With DFT-HSE06, we obtain for monoclinic Am1 As1 K1 S4 (No. 11) a computed least direct gap of 0.93 eV.